Calculated properties

Bi4Ta6Nb14O13 [P4/mmm]
functional: DFT-r2SCAN
ΔEf: -1.46 eV/atom

Hf2TiIr3BiSb2 [I-4m2]
functional: DFT-r2SCAN
modulus of rigidity (G): 67 GPa
Young's modulus: 178 GPa

Fe2CoNi [Fm-3m]
functional: DFT-r2SCAN
maximum local magnetic moment: 3.12 μB
μ0M: 2.25 T
magnitude of the spin polarization at the Fermi level: 79 %
ferromagnetic stabilization energy relative to the lowest competing magnetic order: 166 meV per magnetic atom

MgZr3N4 [Pm-3m]
functional: DFT-PBEsol
density: 6.40 g cm⁻³
formation energy with respect to competing phases: -16 meV/atom
density of states at the Fermi level: 0.16 per eV per atom

La3BiThO4Te [P4mm], temperature: 300
functional: DFT-r2SCAN
maximum directional lattice thermal conductivity at room temperature from the Boltzmann transport equation with r2SCAN: 7.65 W/m-K
isotropic average of the lattice thermal conductivity tensor at room temperature without isotopic disorder (phonon Boltzmann equation, r2SCAN meta-GGA): 5.96 W/m-K
proportion of heat-carrying phonon scattering due to four-phonon interactions in an r2SCAN BTE calculation at room temperature: 9.1 %
r2SCAN BTE mean free path Λ50 at 50% thermal conductivity accumulation at room temperature: 24.3 nm
lattice contribution to the thermal conductivity along a at room temperature (Boltzmann transport, r2SCAN functional): 7.65 W/m-K
component of the lattice thermal conductivity tensor along b at room temperature (DFT-r2SCAN, BTE): 7.65 W/m-K

Cu2ZnGe5P8 [P-4]
functional: DFT-HSE06
computed band gap Eg: 0.51 eV

AlB2-type NbB2
functional: DFT-r2SCAN
modulus of rigidity (G): 212 GPa
Young's modulus: 514 GPa
lab value: Young's modulus 630 GPa

NaLiB2C2 [P-6m2]
functional: DFT-r2SCAN
r2SCAN electron-phonon coupling constant λ at a doping of 0.1 holes per atom: 1.05
logarithmic average phonon frequency ω_log at 0.1 holes per atom in r2SCAN: 57.8 meV
superconducting critical temperature Tc at a hole doping of 0.1 per atom (anisotropic theory, r2SCAN): 116.2 K
r2SCAN superconducting transition temperature at a doping of 0.1 holes per atom: 52.5 K

La2Si2As2P3H [P21], temperature: 300
functional: DFT-r2SCAN
maximum directional lattice thermal conductivity at room temperature from the Boltzmann transport equation with r2SCAN: 7.76 W/m-K
isotropic average of the lattice thermal conductivity tensor at room temperature without isotopic disorder (phonon Boltzmann equation, r2SCAN meta-GGA): 5.14 W/m-K
proportion of heat-carrying phonon scattering due to four-phonon interactions in an r2SCAN BTE calculation at room temperature: 5.5 %
r2SCAN BTE mean free path Λ50 at 50% thermal conductivity accumulation at room temperature: 41.9 nm
lattice contribution to the thermal conductivity along a at room temperature (Boltzmann transport, r2SCAN functional): 5.26 W/m-K
component of the lattice thermal conductivity tensor along b at room temperature (DFT-r2SCAN, BTE): 7.76 W/m-K

Mg2PdZnGe2 [P-4m2], (111) surface
functional: DFT-r2SCAN
surface energy γ: 0.87 J m⁻²

LaY3W2O12 [P21/c], temperature: 300
functional: Boltzmann equation in PET-MAD, on a structure that the potential relaxed and DFT didn't
coherence fraction κC/κL at room temperature (MLIP, BTE): 27.00 %
4ph share of the total scattering rate of heat-carrying phonons at room temperature (phonon BTE with an ML potential): 2.0 %
MLIP-BTE mean free path Λ50 at 50% thermal conductivity accumulation at room temperature: 18.7 nm
lattice thermal conductivity κa at room temperature (Boltzmann transport, ML potential): 2.39 W/m-K
κph,b (300 K, MLIP + BTE): 2.02 W/m-K
phonon thermal conductivity along the c axis at room temperature from the BTE with an ML potential: 2.59 W/m-K

YTh2H6 [P-3m1], spin-orbit: if heavy
functional: the bands' velocities (r²SCAN, with PBEsol's spin-orbit correction)
r2SCAN plasma energy including any spin-orbit correction: 3.33 eV

VMnCo4Ge2 [P4/mmm]
functional: DFT-r2SCAN
computed band gap Eg: 0.00 eV

W7N [C2/m]
functional: DFT-r2SCAN
density: 18.62 g cm⁻³
formation energy with respect to competing phases: 75 meV/atom
cohesive energy: 7.62 eV/atom
density of states at the Fermi level: 0.41 per eV per atom

WMoSe2S2 [Pmc21], temperature: 300
functional: r²SCAN+rVV10
maximum directional lattice thermal conductivity at room temperature from the Boltzmann transport equation with r2SCAN: 72.28 W/m-K
isotropic average of the lattice thermal conductivity tensor at room temperature without isotopic disorder (phonon Boltzmann equation, r2SCAN meta-GGA): 46.37 W/m-K
proportion of heat-carrying phonon scattering due to four-phonon interactions in an r2SCAN BTE calculation at room temperature: 2.0 %
r2SCAN BTE mean free path Λ50 at 50% thermal conductivity accumulation at room temperature: 192.9 nm
lattice contribution to the thermal conductivity along a at room temperature (Boltzmann transport, r2SCAN functional): 72.28 W/m-K
component of the lattice thermal conductivity tensor along b at room temperature (DFT-r2SCAN, BTE): 53.27 W/m-K

Sm2BeO4 [Pna21]
functional: DFT-PBEsol
ΔEf: -3.26 eV/atom

Sb5Se8 [F-43m]
functional: r²SCAN+rVV10
total magnetic moment per atom: 0.00 μB/atom

Cs3BiTe3 [Pnma], (011) face
functional: r²SCAN+rVV10
surface energy γ: 0.21 J m⁻²

Os11IrSi12 [P1]
functional: DFT-r2SCAN
incompressibility: 210 GPa

V6NiBe [Pm-3]
functional: DFT-r2SCAN
modulus of rigidity (G): 89 GPa
Young's modulus: 231 GPa

Ba3Pt3Al2 [P-62m]
functional: vdW-DF3-opt2
ΔEf: -0.76 eV/atom

Ir2Si3Te3 [R-3], (0001) surface
functional: r²SCAN+rVV10
surface energy γ: 1.11 J m⁻²

Ta2ZnGa5 [P-4m2], (111) surface
functional: DFT-r2SCAN
surface energy γ: 1.58 J m⁻²

Sc2CS [P63/mmc]
functional: DFT-HSE06
computed Eg^dir: 1.31 eV
density: 3.65 g cm⁻³
formation energy with respect to competing phases: -68 meV/atom

Li2ZrN2 [P-3m1]
functional: DFT-HSE06
computed band gap Eg: 2.77 eV

ErZr2TaRu4 [P4/mmm], (101) face
functional: DFT-r2SCAN
surface energy γ: 2.37 J m⁻²

K2BeSe2 [Ibam]
functional: DD-RSH-CAM with spin-orbit coupling
computed minimum direct energy gap less the fundamental gap with the dielectric-dependent range-separated hybrid DD-RSH-CAM: 0.10 eV

Cu2CdSiS4 [I-42m], temperature: 600, bands: hse06, carriers: holes, doping: 21
functional: strained cells' levels (r²SCAN, without spin-orbit coupling)
DP constant for holes: 0.9 eV

Bi2O3 [Pa-3]
functional: DFT-r2SCAN
electronic contribution to the dielectric constant: 5.22
lowest optical phonon frequency: 25 1/cm
highest Γ-point phonon frequency including LO–TO splitting: 658 1/cm
wavenumber span over which the real part of the dielectric function ε1 is negative, within 30 to 330 cm⁻¹: 106 1/cm
lowest IR-active phonon frequency: 44 1/cm

LaRu2RhB2 [Pmma]
functional: Meep, on r²SCAN
wire-grid polarizer extinction ratio at 365 nm: 37.1 dB
optical transmission through the wire-grid polarizer (WGP) at 365 nm: 64 %

Cd2PCl [I-42d]
functional: DFT-r2SCAN
density: 4.34 g cm⁻³
formation energy with respect to competing phases: 41 meV/atom
cohesive energy: 2.29 eV/atom

NiZn2 [Pnma]
functional: r²SCAN, quasi-harmonic to first order
αV/3 at room temperature (r2SCAN): 16.5 ppm/°C
mean αL (r²SCAN, 300–1000 K): 17.2 ppm/°C
thermodynamic Gruneisen parameter γth at room temperature from the r2SCAN meta-GGA: 2.11
(∂P/∂T)_V at room temperature (r2SCAN): 6.80 MPa/K